Crystal; Case; Theory; Remark; Harmonic wavenumber [cm-1]
(101) surface of α-cristobalite SiO₂ with 4.9 Q³ silanols/nm²; "band of the O-H stretch of OH bonded to Hf (the 3rd highest in wavenumber of 3 such; one mode per cell) at the reacting site before the step Hf-O-H* + GaMe3 → Hf-O-GaMe2* + CH4 (earlier: HfCl4 binds at O-H and loses Cl as HCl, then H2O replaces the grafted group's Cl with OH, releasing HCl (three times)), 1.6 nm² per periodic cell"; DFT-PBEsol; such values missed their lab check in r2SCAN+rVV10; 3709
otherwise Cl-covered Si(001)-2×1; "band of the bend of SiH bonded to two Cl and Si (the lower in wavenumber of 2 such; one mode per cell) at the reacting site after the step SiHCl3(g) → SiHCl2* + Cl* (at the two atoms of one dimer (bare Si and bare Si)), 2.4 nm² cell"; r2SCAN+rVV10; the product may have lower forms; 755
a-InGaZnO₄ with 6.9 surface OH sites per nm²; gain peak (mostly the O-H stretch of hydrogen-bonded OH bonded to Ga and In) in the infrared difference spectrum (after less before, reacting groups only, field normal to the surface, 20 cm-1 line width) of the step O-MoO2Cl* + H2O → O-MoO2(OH)* + HCl (earlier: MoO2Cl2 binds at O-H and loses Cl as HCl), 1.2 nm² per periodic cell; r2SCAN+rVV10; "such values missed their lab check in r2SCAN+rVV10; one small patch, and a learned potential made the glass; the product may have lower forms"; 3602
gallium nitride; complex of a tin-for-gallium substitution and an interstitial fluorine atom, charge 0, Cs symmetry, local vibrational mode: the 4th highest of 6, mainly a stretch of Sn-F, in a phonon gap; DFT-r2SCAN; its lab check passed, but had no case like this; 466
bare Mo(110) surface; band of the W-F stretch of F bonded to W (one mode per cell) at the reacting site before the step WF4* → WF3* + F* (earlier: WF6 dissociates at its bond to F, then the fragment gives F to the face), 1.1 nm² per periodic cell; rev-vdW-DF2; such values missed their lab check in r2SCAN+rVV10; 637